CrAuAl2 [No. 164] by r²SCAN -> density 7.51 g/cc, ΔE vs. competing phases 4 meV/atom, cohesive energy per atom 3.88 eV/atom, density of states at the Fermi energy 0.23 per eV per atom
half-Heusler YNiBi [No. 216] by the RPA on formation and cohesion (on r2SCAN's orbitals) -> energy of formation from the elements within the RPA -0.82 eV/atom, cohesive energy in the random-phase approximation 4.50 eV/atom
La2O2Se [No. 139] by r²SCAN -> high-frequency dielectric constant ε∞ (r2SCAN) 5.57
SrGdMnFeO6 [No. 4] by r2SCAN+U -> computed bandgap energy 1.79 eV
TiWN3 [No. 12], without spin polarization by r²SCAN -> computed bandgap energy 0.09 eV
Cu5FeAlRh5O13 [P3m1] by r2SCAN+U -> shear modulus G 50 GPa, Young's modulus E 137 GPa
HfTiFe3Ga [No. 160] by r²SCAN -> compression modulus 142 GPa
Al2SeO6 [No. 136] by HSE -> computed lowest direct bandgap 3.77 eV, density 4.80 g/cc, ΔE vs. competing phases 58 meV/atom
orthorhombic MnP [No. 62] by r²SCAN -> density 5.78 g/cc, ΔE vs. competing phases -47 meV/atom, cohesive energy per atom 3.87 eV/atom, density of states at the Fermi energy 0.47 per eV per atom; vs lab value: density 5.706 g/cm³ (X-ray)
VOF [Pmn21] by r2SCAN+U -> spin polarisation of the current along its most favourable direction 0.00 %, maximum altermagnetic splitting ΔE_max 0.00 eV, mean altermagnetic spin-splitting energy ⟨ΔE⟩ 0.000 eV, energy of the lowest non-altermagnetic order relative to the lowest altermagnetic order -103.9 meV per magnetic atom
CaAlBC2 [No. 119] by a learned potential, on a structure that the potential relaxed and DFT didn't -> volume of the MLFF-optimized structure without DFT optimization 12.73 Å³ per atom, energy of formation ΔEf from a machine-learned interatomic potential at the geometry optimized with that potential rather than DFT -0.064 eV/atom, energy relative to competing phases from a machine-learning potential, on a geometry optimized with the potential but not with DFT 332 meV/atom
MgCd2ZnTe4 [No. 82] by HSEsol -> computed lowest direct bandgap 2.07 eV, density 5.32 g/cc, ΔE vs. competing phases 7 meV/atom
Cs2EuO2 [P-3m1] by r²SCAN -> ΔHf -1.95 eV/atom
Ti2OSe2 [No. 139] by HSE06+D3 (remark: the magnetic order is undecided) -> maximum magnetic moment on an individual atom 0.53 μ_B, magnetic polarization J 0.00 T
AsTeO4Br [P4/n] by r2SCAN+rVV10 -> total magnetic moment per atom 0.00 μB per atom
Al2TeO6 [No. 162] by HSE -> total magnetic moment per atom 0.00 μB per atom
SnSb2Se3S [No. 11] by r2SCAN+rVV10 -> average volume per atom 27.2 Å³ per atom
Ba6Si [No. 14] by r²SCAN -> total magnetic moment per atom 0.04 μB per atom
SrMnGeO5 [No. 78] by r2SCAN+U (remark: the magnetic order is undecided) -> maximum magnetic moment on an individual atom 2.60 μ_B, magnetic polarization J 0.34 T, energy of the lowest non-ferromagnetic order relative to the ferromagnetic state 0.0 meV per magnetic atom
Co20Al3B6(111) surface [No. 225], alternative slab cut by r²SCAN -> surface energy 2.29 J m⁻²
B1 RbF by HSE -> computed bandgap energy 7.74 eV; vs lab value: band gap 10.0 eV (cubic NaCl)
PdScTe3 [No. 63] by r2SCAN+rVV10 -> ΔHf -0.75 eV/atom
Li2FeF4 [P4/mmm] by r2SCAN+U -> ΔHf -2.72 eV/atom
HfGe2N4 [No. 62] by r²SCAN -> ΔHf -0.68 eV/atom